Simulation summary

SevenNet-l3i5 (machine-learned potential) predicts that a neutral antimony-site vacancy (VSb) (site 2 of 2) in Ga₇P₃As₂Sb₂ [P1] (28-site supercell, all Δμ = 0 relative to the elemental phases) has a formation enthalpy of 1.94 eV.
PBEsol predicts that neutral nitrogen at an interstitial site (Nᵢ) in PtCu₈ [I4/mmm] (27-site supercell, all Δμ = 0 relative to the elemental phases) has a formation enthalpy of 2.05 eV.